Simulation summary

Formula; Symmetry; Theory; Result
PtZnO₃; R3̄; DFT-HSE06; "calculated smallest valence-to-conduction band separation at the same k-point 3.46 eV; calculated fundamental gap including spin–orbit effects 3.32 eV"
In₄RaSe₇; C2/c; DFT-HSE06; calculated smallest valence-to-conduction band separation at the same k-point 1.52 eV
KScS2; R-3m; DFT-HSE06; calculated smallest valence-to-conduction band separation at the same k-point 3.72 eV
Zn₂CdSb₃; Pnnm; DFT-HSE06; calculated smallest valence-to-conduction band separation at the same k-point 0.37 eV